Within r²SCAN+rVV10, antiparallel bilayer SnSe2 sliding from AbC AcB to AbC BaC stacking (layers pressed together at 8 GPa, registry given from bottom to top, anions as capital letters) (remark: not checked against measurements) is found to have a shear-type domain boundary energy (Frenkel-Kontorova) of 1.609 eV/nm, an EDW (tensile wall, FK model) of 2.619 eV/nm and a domain wall (DW) width (tensile type, Frenkel-Kontorova estimate) of 2.63 nm.
a parallel-aligned WS2 bilayer undergoing in-plane interlayer translation from AbA BcB to AbA CaC registry (layers pressed together at 4 GPa, registry given from bottom to top, anions as capital letters) was studied in DFT-LDA (remark: not checked against measurements), where its shear-type domain boundary energy (Frenkel-Kontorova) equals 1.722 eV/nm, its EDW (tensile wall, FK model) equals 2.727 eV/nm and its domain wall (DW) width (tensile type, Frenkel-Kontorova estimate) equals 3.95 nm.
Within DFT-LDA, antiparallel bilayer HfSe2 sliding from AbC AcB to AbC BaC stacking (anion sites in capitals, lowest plane first, at a biaxial strain of -2%) (remark: not checked against measurements; rough, as the gap is nearly or fully closed) is found to have a shear-type domain boundary energy (Frenkel-Kontorova) of 0.626 eV/nm, an EDW (tensile wall, FK model) of 0.911 eV/nm and a domain wall (DW) width (tensile type, Frenkel-Kontorova estimate) of 6.45 nm.
Within r²SCAN+rVV10, a pair of identically oriented H-MoTe2 monolayers gliding over each other from AbA BcB to AbA CaC stacking (layers pressed together at 1 GPa, registry given from bottom to top, anions as capital letters) (remark: not checked against measurements) is found to have a shear-type domain boundary energy (Frenkel-Kontorova) of 1.008 eV/nm, an EDW (tensile wall, FK model) of 1.623 eV/nm and a domain wall (DW) width (tensile type, Frenkel-Kontorova estimate) of 4.85 nm.
Within optB86b-vdW, bilayer α-In2Se3 with oppositely polarized layers (tetrahedral sides outward) sliding from AbBcA BaCcB into AbBcA CbAaC registry (anion sites in capitals, lowest plane first, at a biaxial strain of -2%) (remark: not checked against measurements; a layer's own planes slip at some shifts, so it may keep its form only by symmetry; sensitive to the choice of valence shells) is found to have a shear-type domain boundary energy (Frenkel-Kontorova) of 0.645 eV/nm, an EDW (tensile wall, FK model) of 1.224 eV/nm and a domain wall (DW) width (tensile type, Frenkel-Kontorova estimate) of 6.32 nm.
Within DFT-LDA, a stack of two identically oriented BN monolayers gliding from the Ab Bc to the Ab Ca arrangement (layers pressed together at 2 GPa, registry given from bottom to top, anions as capital letters) (remark: not checked against measurements) is found to have a shear-type domain boundary energy (Frenkel-Kontorova) of 0.951 eV/nm, an EDW (tensile wall, FK model) of 1.539 eV/nm and a domain wall (DW) width (tensile type, Frenkel-Kontorova estimate) of 8.26 nm.
a parallel-aligned MoSe2 bilayer undergoing in-plane interlayer translation from AbA BcB to AbA CaC registry (anion sites in capitals, lowest plane first, at a biaxial strain of +1%) was studied in rev-vdW-DF2 (remark: not checked against measurements; sensitive to the choice of valence shells), where its shear-type domain boundary energy (Frenkel-Kontorova) equals 0.905 eV/nm, its EDW (tensile wall, FK model) equals 1.450 eV/nm and its domain wall (DW) width (tensile type, Frenkel-Kontorova estimate) equals 5.70 nm.